| Compound | Symmetry | System | Method | Remark | Result |
|---|---|---|---|---|---|
| barium zirconium lead oxide BaZrPbO$_5$ | C2/c, No. 15 | (100) plane strained biaxially by +1% | r²SCAN | doubtful | m$_h$* (harmonic average over directions) 1.234 m0 |
| TeAsI | P2$_1$/m, No. 11 | (100) plane strained biaxially by +1.2% | LDA | - | m$_h$* (harmonic average over directions) 0.734 m0 |
| C2Cl4N3P | Cmcm | +1% biaxial strain in the (001) plane, other dimensions held | mBJ | - | m$_h$* (harmonic average over directions) 2.671 m0 |
| thallium copper zirconium selenide Tl$_2$Cu$_2$ZrSe$_4$ | C2/m, No. 12 | - | r²SCAN | doubtful: the gap is so narrow that the bands may be inverted | m$_h$* (harmonic average over directions) 0.630 m0 |
| Kr | Fm-3m | at 6 GPa | LDA | doubtful | m$_h$* (harmonic average over directions) 1.000 m0 |
| rubidium dichloroiodide | P6$_3$/mmc, No. 194 | - | PBEsol | - | m$_h$* (harmonic average over directions) 2.071 m0 |
| carbon ditelluride | R$\bar{3}$m, No. 166 | - | r²SCAN+D3(BJ) | - | m$_h$* (harmonic average over directions) 0.408 m0; elastic constant C$_{11}$ 10.25 GPa; elastic constant C$_{12}$ 6.71 GPa; elastic constant C$_{13}$ 0.28 GPa; elastic constant C$_{33}$ 28.83 GPa |
| C18H16Cl2N4Pd | P-1 | at 1 GPa | r²SCAN+D3(BJ) | doubtful | m$_h$* (harmonic average over directions) 5.455 m0 |
| C₇H₄BrNS | P2₁ | external pressure of 1.5 GPa | r²SCAN+D3(BJ) | - | m$_h$* (harmonic average over directions) 2.643 m0 |
| AlAsO4 | C2221 | -1% biaxial strain in the (001) plane | PBEsol | - | m$_h$* (harmonic average over directions) 2.689 m0; strain energy 0.683 meV/atom; average in-plane stress (σ$_{xx}$ + σ$_{yy}$)/2 (tensile > 0) -0.380 GPa |
| LaLuTa2N4O2 | Fmm2 | - | PBEsol | - | m$_h$* (harmonic average over directions) 0.401 m0; median optical excitation energy 4.355 eV |
| lanthanum oxyorthosilicate | C2/c, No. 15 | (001) plane strained biaxially by +3% | r²SCAN+SOC | doubtful | m$_h$* (harmonic average over directions) 2.423 m0 |